First-principles data

amorphous Si3N4 with 4.3 NH2 and 4.3 NH per nm², reaction Ru(tmm)(CO)3 → Ru(tmm)(CO)2* + CO (Ru(tmm)(CO)3 = tricarbonyl(trimethylenemethane)ruthenium) at a full inhibitor layer of HCOOH (bound by HCOOH + NH2* → CHO2* + NH3; 4.3 per nm²), less one molecule per cell,, 1.16 nm² cell; r2SCAN+rVV10 (remark: an unconfirmed saddle; one patch of a glass that a learned potential made; the slab has a lower form); Bader net atomic charge of the reacting N at the saddle point: -1.93 e; Bader net atomic charge of the reacting Ru at the saddle point: 0.86 e; Bader net atomic charge of the reacting C at the saddle point: 1.11 e
amorphous SiO2 with 4.1 OH/nm², reaction [C7H17NO2Si]H* + Ru(EtCp)2 → [C7H17NO2Si]Ru(EtCp)* + EtCpH (Ru(EtCp)2 = bis(ethylcyclopentadienyl)ruthenium) at a full inhibitor layer of (3-aminopropyl)triethoxysilane (bound by APTES + H* → SiC7H18NO2* + C2H6O; 1.4 per nm²), 1.45 nm² cell; r2SCAN+rVV10 (remark: an unconfirmed saddle; one patch of a glass that a learned potential made; the slab has a lower form); Bader net atomic charge of the reacting N at the saddle point: -1.05 e; Bader net atomic charge of the reacting H at the saddle point: 0.25 e; Bader net atomic charge of the reacting Ru at the saddle point: 0.82 e; Bader net atomic charge of the reacting C at the saddle point: -0.11 e